At the WC level, orthorhombic Fe$_{3}$Ir [Pmmn] shows a near-Fermi-level density of states (DOS, window half-width ≈ 0.2 eV) of 1.237 states/eV per atom and a max. atomic spin moment m$_{s}$ of 0.000 Bohr magnetons.

At the PBEsol level, a tetragonal RhPd$_{8}$(110) slab [I4/mmm] (t$_{film}$ = 5.8 Å) (remark: doubtful) shows a near-Fermi-level density of states (DOS, window half-width ≈ 0.2 eV) of 2.230 states/eV per atom.

According to PBEsol, a tetragonal Hf$_{2}$NiZnN(100) slab [P4/nmm] (t$_{film}$ = 13.6 Å) has a near-Fermi-level density of states (DOS, window half-width ≈ 0.2 eV) of 0.438 states/eV per atom.

According to r2SCAN, the (101) surface of SrRh2As2 [I4/mmm] (11.4 Å film) has a near-Fermi-level density of states (DOS, window half-width ≈ 0.2 eV) of 0.400 states/eV per atom.

According to optPBE-vdW, a tetragonal BaPt$_{4}$Si$_{4}$(100) slab [I4/m] (t$_{film}$ = 16.9 Å) has a near-Fermi-level density of states (DOS, window half-width ≈ 0.2 eV) of 0.345 states/eV per atom.

At the WC level, a tetragonal Au$_{2}$AgZn(110) slab [P4/mmm] (t$_{film}$ = 6.3 Å) (remark: doubtful) shows a near-Fermi-level density of states (DOS, window half-width ≈ 0.2 eV) of 0.243 states/eV per atom.

At the HSE06 level, tetragonal La$_{5}$InSe$_{4}$ [I4/m] shows a near-Fermi-level density of states (DOS, window half-width ≈ 0.2 eV) of 0.358 states/eV per atom.

According to LDA, a tetragonal Y$_{5}$GeTe$_{4}$(001) slab [I4/m] (t$_{film}$ = 6.0 Å) has a near-Fermi-level density of states (DOS, window half-width ≈ 0.2 eV) of 0.554 states/eV per atom.

At the PBEsol level, hexagonal Sc$_{2}$S [P6$_{3}$/mmc] shows a near-Fermi-level density of states (DOS, window half-width ≈ 0.2 eV) of 1.610 states/eV per atom.

At the HSE06 level, a (100)-oriented slab of MgAgCu$_{2}$ (approximately 10 Å in thickness, {110}-oriented in the parent tetragonal frame, indium in place of the outermost silver) shows a near-Fermi-level density of states (DOS, window half-width ≈ 0.2 eV) of 0.243 states/eV per atom.

At the LDA level, the (110) surface of IrRhGe4 [I41/amd] (4.2 Å film) shows a near-Fermi-level density of states (DOS, window half-width ≈ 0.2 eV) of 0.493 states/eV per atom.

According to r2SCAN+rVV10, a hexagonal V$_{2}$FePt$_{6}$(10$\bar{1}$0) slab [P$\bar{6}$2m] (t$_{film}$ = 12.7 Å) (remark: not the ground state) has a near-Fermi-level density of states (DOS, window half-width ≈ 0.2 eV) of 0.783 states/eV per atom, a spin polarization around the Fermi energy of 13.15 % and a max. atomic spin moment m$_{s}$ of 3.416 Bohr magnetons.

According to HSE06, an orthorhombic La$_{3}$Pt$_{3}$Ni(100) slab [Imm2] (t$_{film}$ = 4.0 Å) has a near-Fermi-level density of states (DOS, window half-width ≈ 0.2 eV) of 0.711 states/eV per atom.

At the LDA level, a free-standing 2D crystal of hexagonal ZrSeTe [P6$_{3}$mc] (5L) shows a near-Fermi-level density of states (DOS, window half-width ≈ 0.2 eV) of 0.242 states/eV per atom.

At the r2SCAN+SOC level, BaBi5 [Immm] shows a near-Fermi-level density of states (DOS, window half-width ≈ 0.2 eV) of 0.551 states/eV per atom.

According to PBEsol, a tetragonal V$_{5}$WRu$_{4}$(110) slab [P4/mmm] (t$_{film}$ = 4.2 Å) (remark: doubtful) has a near-Fermi-level density of states (DOS, window half-width ≈ 0.2 eV) of 1.100 states/eV per atom.

At the PBEsol level, hexagonal SrIrZn$_{2}$ [P6$_{3}$/mmc] shows a near-Fermi-level density of states (DOS, window half-width ≈ 0.2 eV) of 0.553 states/eV per atom.

According to r2SCAN, the (11-20) surface of Nb3WCN3 [P3m1] (7.3 Å film) has a near-Fermi-level density of states (DOS, window half-width ≈ 0.2 eV) of 0.514 states/eV per atom.

At the r2SCAN level, a (100)-oriented slab of Ta$_{2}$Al$_{3}$ (roughly 9 Å in thickness, outermost Al sites occupied by Ru) shows a near-Fermi-level density of states (DOS, window half-width ≈ 0.2 eV) of 0.607 states/eV per atom.

At the N12 level, a monoclinic TaNb$_{2}$W$_{8}$(001) slab [C2/m] (t$_{film}$ = 6.9 Å) shows a near-Fermi-level density of states (DOS, window half-width ≈ 0.2 eV) of 0.933 states/eV per atom.

According to HSE06, tetragonal SrFe$_{2}$P$_{2}$ [I4/mmm] has a near-Fermi-level density of states (DOS, window half-width ≈ 0.2 eV) of 0.281 states/eV per atom.

According to PBEsol, a tetragonal CoCu$_{8}$(101) slab [I4/mmm] (t$_{film}$ = 9.7 Å) has a near-Fermi-level density of states (DOS, window half-width ≈ 0.2 eV) of 0.789 states/eV per atom, a spin polarization around the Fermi energy of -55.09 % and a max. atomic spin moment m$_{s}$ of 1.421 Bohr magnetons.

At the HSE06 level, a tetragonal HfGeTe(100) slab [P4/nmm] (t$_{film}$ = 3.8 Å) shows a near-Fermi-level density of states (DOS, window half-width ≈ 0.2 eV) of 0.431 states/eV per atom.

According to PBEsol, an orthorhombic HfNb$_{2}$P(010) slab [Cmcm] (t$_{film}$ = 14.7 Å) has a near-Fermi-level density of states (DOS, window half-width ≈ 0.2 eV) of 0.702 states/eV per atom.